Simulation summary

Within PBEsol + non-self-consistent spin-orbit coupling on rescaled r2SCAN geometries, a free-standing (110) slab, 4.03 nm thick, of OsAl (Pm3̄m) (19 atomic layers thick, [001] transport direction, T = 300 K) (remark: not checked against measurements) is found to have a ballistic conductance per width of 56.0 G₀/nm, a ballistic conductance per cross-sectional area of 1.08 ×10¹⁵ S/m², a ratio to the bulk's ballistic conductance per area of 0.890 and a ratio to the bulk's conductivity (at the same constant relaxation time) of 0.728.
Within TASK, a near-interface In vacancy at HfO₂ on In-terminated InAs(001) (3.5 Å into the InAs from interface 2, the lower cation-terminated (001) face of InAs against HfO2, at a site bonded to 4 As) (remark: one site in one model; the defect moves or rebonds away from this site; not converged with the cell's size; the same calculation in HSE06 missed its lab check) is found to have an effective correlation energy U (charge 0) of -1.14 eV.
Sb diffusion along the coincidence interface of Ru(0001) with Ti-terminated TiN(111) (16:13 lattice match, 13.9° rotation, strains of 0.3% and 0.3% in TiN) was studied in RPBE (remark: the same calculation in r2SCAN missed its lab check; an idealized interface), where its energy of the substitutional Sb above the most stable state of Sb there equals 0.00 eV and its energy of the pair of substitutional Sb and a vacancy on Ru sites above the most stable state of Sb there equals 1.22 eV.
The reaction GeH3SiH3(g) + H* → SiH3* + GeH4(g) (exchange with a surface group; the molecule's Si atom gives one of its own H atoms to the leaving group, and takes the surface's) at a surface Si atom on Si(111) with hydrogen termination (1.15 nm² surface cell) was studied in transition-state theory on HSE06-D3(BJ)//r2SCAN+rVV10 (remark: not checked against measurements), where its log10 of the rate constant of crossing the barrier in s⁻¹ (from the adsorbed state, 800 °C) equals 3.8.
Within r2SCAN+rVV10, the reaction GaCl3(g) + NH2* → NH(GaCl2)* + HCl(g) (exchange with a surface group; the two bonds swap partners) at a surface Ga atom on otherwise clean GaN(10-10) (a neighbouring N bears H, 1.32 nm² cell) (remark: not checked against measurements; other bonds change too; the saddle covers only part of the step) is found to have an overall barrier (largest rise from any state to a later one, desorption included) of 3.28 eV.
the third transition state in the aqueous cleavage of the B-N bond of B(NH2)(OH)-NHB(NH2)2 (a cluster model of boron nitride) by H3PO4 (3 further explicit waters, etchant at 1 mol/L, associative path; at this point: B-N breaks) was studied in ωB97M-V/SMD//B3LYP-D4, where its B-N Wiberg bond order (bond to the leaving group) equals 0.13, its intrinsic atomic orbital charge on the central B equals 0.91 e and its intrinsic atomic orbital charge on the leaving N equals -0.81 e.
oxygen-vacancy–nitrogen complex near the interface of an amorphous HfO₂ film on amorphous SiO₂ (2.7 Å into the a-HfO₂ from interface 1) was studied in TASK (remark: one site in one model; a metastable level in HSE06; the glass itself may hold the carrier; the defect moves or rebonds away from this site; includes a wider rearrangement of the stack; the same calculation in HSE06 missed its lab check), where its transition level above valence band of amorphous HfO2 (+3/+2) equals 0.58 eV and its transition level above valence band of amorphous HfO2 (+2/+1) equals 0.78 eV.
Within r2SCAN-D4/SMD//B3LYP-D4, the aqueous reaction Cl2 + Si2H6 → SiH3Cl + SiH3Cl (1 molar in pure water, molecules treated as undissociated, explicit solvent omitted) (remark: checked against only a few measurements) is found to have a Gibbs energy of reaction at 25 °C of -354.2 kJ/mol.
Within HSE, the Al-La pair (AlHf–LaHf) in HfZrO₄ (Pc) (polar orthorhombic phase, Hf and Zr in alternate (001) planes, charge -1, spin 1/2, about C1 symmetry, nucleus: Hf with 7 O at 2.08 to 2.20 Å, 3.55 Å from the atom with the most spin) (remark: this charge is never the stable one) is found to have a net spin on the atom (in its Voronoi cell) of -0.002 electrons and a net d spin on the atom (in its PAW sphere) of -0.002 electrons.
Within HSE, the F-vacancy pair (FO–VO) in α-quartz GeO₂ (most stable configuration of each charge state) (remark: not checked against measurements) is found to have a lowest principal value of the elastic dipole (positive if it expands the crystal) (charge +1, Fermi level at the valence band top) of -4.7 eV, a middle principal value of the elastic dipole (positive if it expands the crystal) (charge +1, Fermi level at the valence band top) of -3.9 eV and a highest principal value of the elastic dipole (positive if it expands the crystal) (charge +1, Fermi level at the valence band top) of 1.1 eV.
A Ti atom (in Cl3Ti; bonded to 3 Cl, and to 3 Ir of the surface) of the adsorbed product of the step TiCl4 → TiCl3* + Cl* on bare Ir(111) (coverage 0.98 per nm²) was studied in RPBE ΔSCF on r2SCAN+rVV10 geometries (remark: not checked against measurements; the product may have lower forms; less sure for a transition metal in a compound), where its core-level Ti 2p3/2 binding-energy shift (relative to Ti bonded to 4 Cl in gaseous TiCl4, after adding the adsorbate-free surface's work function) equals -4.16 eV.
Within r2SCAN+rVV10, the ligand transfer F* + HBr → Br* + HF, which hands Br to a top Hf atom (originally bonded to 5 F and 3 O) on fluorinated monoclinic HfO₂(1̄11) surface at a F coverage of 18.3 nm⁻² (surface unit cell of 1.31 nm²) (remark: not checked against measurements; a surface atom is also pulled from its site; other bonds change too; the product has a lower form; the starting site has a lower form; the surface is metastable, as it has a lower form) is found to have a reaction energy (from the separated reactants to the separated products) of 1.14 eV and a desorption energy of the gaseous product of 1.06 eV.